formula; symmetry; functional; result
Ge7OsTe16; I-4; r2SCAN+rVV10; V/N 32.8 A^3/atom
CdSnSbAs; Cc; HSE06+D3; ΔE_f -0.06 eV/atom
Hg2CdSe2S; Cm; r2SCAN+rVV10; ΔE_f -0.39 eV/atom
ScSbS3; P21/m; r2SCAN+rVV10; incompressibility 29 GPa